DFT results

A surface Ta atom (bonded to 5 N, and to C of the adsorbate; 0.7 Å below the adsorbate-free surface's top heavy atom) beside reacted SiMe3(NHSiMe3) (split into C3H10NSi (on Ta) and C3H9Si (on Ta)) on clean, distorted cubic TaN(100) surface (coverage 0.65 per nm²) was studied in RPBE ΔSCF on r2SCAN+rVV10 geometries (remark: its lab check passed, but had no case like this; the thin slab distorts; the surface is metastable, as it has a lower form; the slab is probably too thin, so it may be 0.4 eV off; other products may be lower), where its Ta 4f7/2 chemical shift referenced to the substrate's own Ta 4f7/2 line equals -0.12 eV.